{"formula": "vacuum-separated ZrO2 (100) slab containing 6 cation planes and constructed from the non-centrosymmetric orthorhombic structure (space group Pca2_1)", "case": "polar axis c, 1×2 cell, bare, doped with 1 Al for Zr and 1 interstitial H per 51 Å² cell, dopants in the second cation layer", "xc": "r2SCAN on r2SCAN+rVV10 geometries", "remark": "not checked against measurements; the doped film is only metastable", "solution energy (taking up corundum and H2O and giving off monoclinic ZrO2) [eV per Al]": 0.281, "change on doping in the vacuum-level step (face near the dopants minus far face) [eV]": -0.32}